Simulation summary

Within r²SCAN-D4//ωB97X-D3(BJ), the gas-phase dissociative ionization e⁻ + GaMe(NHtBu) → GaMe + NHtBu⁺ (rearranged) + 2 e⁻ (remark: not checked against measurements) is found to have a thermodynamic threshold energy at 0 K of 6.95 eV.

the gas-phase ion-pair formation e⁻ + HfCl4(PMe3) → HfCl3(PMe3)⁺ + Cl⁻ + e⁻ was studied in r²SCAN-D4//ωB97X-D3(BJ) (remark: not checked against measurements), where its thermodynamic threshold energy at 0 K equals 6.98 eV.

Within CCSD(T)//ωB97X-D3(BJ), the gas-phase dissociative ionization e⁻ + GaH(OiPr) → GaH + OiPr⁺ (rearranged) + 2 e⁻ (remark: not checked against measurements) is found to have a thermodynamic threshold energy at 0 K of 8.10 eV.

the gas-phase dissociative electron attachment e⁻ + AlH2(SiH3) → AlH(SiH3)⁻ + H was studied in ωB97M-V//ωB97X-D3(BJ) (remark: not checked against measurements), where its thermodynamic threshold energy at 0 K equals 1.98 eV.

Br atom elimination from BBr3 upon gas-phase electron capture to leave the BBr2⁻ anion was studied in PBE0-D3(BJ)//ωB97X-D3(BJ) (remark: not checked against measurements), where its thermodynamic threshold energy at 0 K equals 2.75 eV.

Within CCSD(T)//ωB97X-D3(BJ), the gas-phase dissociative ionization e⁻ + PO(OMe)2 → PO(OMe) + OCH3⁺ (rearranged) + 2 e⁻ (remark: not checked against measurements) is found to have a thermodynamic threshold energy at 0 K of 9.00 eV.

Within PBE0-D3(BJ)//ωB97X-D3(BJ), the NiH + Br⁺ + 2e⁻ channel in the electron ionization of gas-phase NiHBr (remark: not checked against measurements) is found to have a thermodynamic threshold energy at 0 K of 14.69 eV.

Within CCSD(T)//ωB97X-D3(BJ), the gas-phase dissociative ionization e⁻ + Si(vinyl)F3 → Si(vinyl)F2 + F⁺ + 2 e⁻ (remark: not checked against measurements) is found to have a thermodynamic threshold energy at 0 K of 24.41 eV.

Within PBE0-D3(BJ)//ωB97X-D3(BJ), the gas-phase dissociative electron attachment e⁻ + AsCl2(NEt2) → AsCl(NEt2) + Cl⁻ (remark: not checked against measurements) is found to have a thermodynamic threshold energy at 0 K of -0.22 eV.

the gas-phase dissociative ionization e⁻ + ZrCl3(Me-amd) → ZrCl2(Me-amd) + Cl⁺ + 2 e⁻ (Me-amd: N,N'-dimethylacetamidinato) was studied in B2GP-PLYP-D3(BJ)//ωB97X-D3(BJ) (remark: not checked against measurements), where its thermodynamic threshold energy at 0 K equals 17.71 eV.

the gas-phase dipolar dissociation e⁻ + Cr(CO)3 → Cr(CO)2⁻ + CO⁺ + e⁻ was studied in ωB97M-V//ωB97X-D3(BJ) (remark: not checked against measurements; a ground state's spin is unsure; spin-contaminated), where its thermodynamic threshold energy at 0 K equals 14.56 eV.

the gas-phase dissociative electron attachment e⁻ + Ge(O)Me → GeO⁻ + CH3 was studied in r²SCAN-D4//ωB97X-D3(BJ) (remark: not checked against measurements), where its thermodynamic threshold energy at 0 K equals 0.23 eV.

Within B2GP-PLYP-D3(BJ)//ωB97X-D3(BJ), the gas-phase dissociative electron attachment e⁻ + tBu-dad → (CH3)3CNCHCHN⁻ + tBu (parent molecule: 1,4-di-tert-butyl-1,4-diazabutadiene) (remark: not checked against measurements) is found to have a thermodynamic threshold energy at 0 K of 2.17 eV.

Within B2GP-PLYP-D3(BJ)//ωB97X-D3(BJ), the gas-phase dipolar dissociation e⁻ + FeF2(CO)4 → FeF2(CO)3⁻ + CO⁺ + e⁻ (remark: not checked against measurements; a ground state's spin is unsure; spin-contaminated) is found to have a thermodynamic threshold energy at 0 K of 11.94 eV.

Within CCSD(T)//ωB97X-D3(BJ), the gas-phase dissociative ionization e⁻ + SiF(OH) → SiF + OH⁺ + 2 e⁻ (remark: not checked against measurements) is found to have a thermodynamic threshold energy at 0 K of 18.44 eV.

Within CCSD(T)//ωB97X-D3(BJ), the gas-phase dissociative ionization e⁻ + SiH(NEt2) → SiH + NEt2⁺ (rearranged) + 2 e⁻ (remark: not checked against measurements) is found to have a thermodynamic threshold energy at 0 K of 9.20 eV.

the gas-phase dissociative electron attachment e⁻ + GeCl3(NEtMe) → GeCl2(NEtMe) + Cl⁻ was studied in r²SCAN-D4//ωB97X-D3(BJ) (remark: not checked against measurements), where its thermodynamic threshold energy at 0 K equals 0.05 eV.

the gas-phase dissociative electron attachment e⁻ + ZrH2 → ZrH + H⁻ was studied in ωB97M-V//ωB97X-D3(BJ) (remark: not checked against measurements; a ground state's spin is unsure), where its thermodynamic threshold energy at 0 K equals 2.29 eV.

the gas-phase DI channel e⁻ + Zr(O)H → 2e⁻ + ZrO⁺ + H was studied in r²SCAN-D4//ωB97X-D3(BJ) (remark: not checked against measurements), where its thermodynamic threshold energy at 0 K equals 9.58 eV.

Within ωB97M-V//ωB97X-D3(BJ), the gas-phase dissociative ionization e⁻ + Mg(EtCp) → Mg + EtCp⁺ + 2 e⁻ (remark: not checked against measurements; unsure, as CCSD(T) disagrees; a ground state's spin is unsure) is found to have a thermodynamic threshold energy at 0 K of 9.53 eV.

Within r²SCAN-D4//ωB97X-D3(BJ), the gas-phase dissociative electron attachment e⁻ + Si(iPr)Cl3 → SiCl3⁻ + iPr (remark: not checked against measurements) is found to have a thermodynamic threshold energy at 0 K of 0.64 eV.

the gas-phase ion-pair formation e⁻ + TaCl5(py) → TaCl5⁻ + pyridine⁺ + e⁻ (py: pyridine) was studied in PBE0-D3(BJ)//ωB97X-D3(BJ) (remark: not checked against measurements), where its thermodynamic threshold energy at 0 K equals 7.70 eV.

Within PBE0-D3(BJ)//ωB97X-D3(BJ), the gas-phase dissociative electron attachment e⁻ + TaF4(OiPr) → TaF3(OiPr)⁻ + F (remark: not checked against measurements) is found to have a thermodynamic threshold energy at 0 K of 4.69 eV.

the gas-phase dissociative ionization e⁻ + TiCpH2 → TiH2 + Cp⁺ + 2 e⁻ was studied in ωB97M-V//ωB97X-D3(BJ) (remark: not checked against measurements; unsure, as CCSD(T) disagrees), where its thermodynamic threshold energy at 0 K equals 12.36 eV.